Computed values

We ran DFT (LDA) on the (010) surface plane of La<sub>4</sub>CoCl<sub>5</sub> (C2/m) (8.7 Å film) and found that its IP is 2.61 eV.

When the (10-10) surface plane of Rb<sub>2</sub>NaRhCl<sub>6</sub> (P-3m1) (12.0 Å film) is calculated with SG4, the IP is 5.03 eV.

When a 2D sheet of Sr<sub>2</sub>CaI<sub>6</sub> is calculated with DFT-PBEsol, the IP is 6.80 eV.

When the (010) surface plane of In<sub>3</sub>NAsSb (Cm) (8.2 Å film) is calculated with DFT (r2SCAN), the IP is 5.07 eV.

We ran hybrid DFT (HSE06) on a film with its surfaces parallel to the (001) planes of AgBS<sub>2</sub> (about 9 Å thick (on the ordered crystal's own axes), with Se for the outermost S) and found that its IP is 6.57 eV.

We ran hybrid DFT (HSE06) on the (11-20) surface plane of thallium hexafluorogermanate (P-3m1) (11.6 Å film) and found that its IP is 8.43 eV.

When the (11-20) surface plane of ordered Cd<sub>0.8</sub>Zn<sub>0.2</sub>Se<sub>0.4</sub>Te<sub>0.6</sub> (R3m) (4.4 Å film) is calculated with optPBE-vdW, the IP is 5.67 eV.

When a 2D sheet of BiSbTe<sub>3</sub> (R3m) (1 layer) is calculated with HSE03 (remark: doubtful), the IP is 5.40 eV.

We ran HSE06+D3 on a sheet of HgTeCl (P-1) (3 layers) and found that its IP is 5.79 eV.

We ran HISS on a sheet of TiSnS3Se (Pm) (2 layers) (remark: doubtful: the step to a band edge, which was taken from another method's bands, may not hold here) and found that its IP is 6.83 eV.

We ran MS0 on the (010) surface of Pb4S3Se (Pmmn) (9.0 Å film) and found that its IP is 4.54 eV.

We ran DFT-PBEsol on the (010) surface plane of Ge<sub>3</sub>SiC (Cm) (3.7 Å film) and found that its IP is 4.90 eV.

When the (100) surface plane of Cs<sub>2</sub>NiH<sub>4</sub> (I4/mmm) (6.1 Å film) is calculated with DFT-PBEsol, the IP is 2.94 eV.

We ran DFT (r2SCAN) on the (100) surface plane of CuBiS<sub>2</sub> (Fdd2) (3.8 Å film) and found that its IP is 4.36 eV.

When a 2D sheet of zinc perrhenate (P-3m1) (2 layers) is calculated with rev-vdW-DF2, the IP is 8.99 eV.

When the neutral V<sub>C</sub> defect (site 1 of 2) in a sheet of zinc tetracyanoborate (19-atom cell) is calculated with hybrid DFT (HSE06) (remark: doubtful), the IP is 10.31 eV.